Simulation summary

[hybrid DFT (HSE06)] rhombohedral Sn₃Ge₁₁ (R3m, no. 160), aluminum-on-tin substitution (site 2 of 3), substituted fraction x = 1/9: electronic DOS in a window of about ±0.4 eV centered on the Fermi energy = 0.087 states/eV per atom